First-principles data

compound; case; theory; remark; overall barrier (largest rise from any state to a later one, desorption included) [eV]
β-Si3N4(0001) with 6.0 NH2 and 6.0 NH per nm²; "reaction N-SiHCl2* + H → N-SiCl2* + H2 (hydrogen abstraction by a radical; following N-H* + SiHCl3 → N-SiHCl2* + HCl; the grafted Si is bonded to one NH of the surface), 1.50 nm² cell"; HSE06-D3(BJ)//r2SCAN+rVV10 with a ωB97M-V cluster correction; "not checked against measurements; no saddle was found"; 0.05